solid Mo(iPr-guan)(NtBu)2Cl, molecular crystal, space group C2/c, 4 formula units per primitive cell, hypothetical packing copied from the W analogue by rev-vdW-DF2 -> average molybdenum–chlorine bond length 2.400 Å, average molybdenum–nitrogen bond length 1.959 Å, shortest intermolecular d(Cl···H) 2.62 Å, nearest H–H distance between neighbouring molecules 2.18 Å, shortest intermolecular d(C···H) 2.83 Å